Computed values

osmium (P6₃/mmc), substitutional sodium (Na_Os) by r²SCAN => partial charge on sodium from Bader analysis 0.74 e, local magnetic moment on Na 0 μ_B, trace of the relaxation volume tensor 2.2 Å^3, minimum Na-Os distance 2.73 Å
zinc sulfide (F-43m), Na substituting for Zn at an intrinsic stacking fault (ISF) on (111), q = -1 by r²SCAN => sodium Bader net charge at the nearest site to the fault plane 0.83 e, nearest-neighbor distance of Na on the site nearest the fault plane 2.563 Å, sodium Bader net charge away from the fault (bulk-like site) 0.83 e, Na nearest-neighbour distance far from the fault plane 2.556 Å
titanium carbide (Fm-3m), sodium diffusion by exchange with a vacancy, substituting for Ti, as a complex with a vacant Ti site by r²SCAN => Q_Bader(Na), lowest-energy state 0.79 e, local magnetic moment on Na in the most stable configuration 0 μ_B, relaxation volume in the lowest-energy state 3.3 Å^3, minimum Na-C distance in the ground state 2.29 Å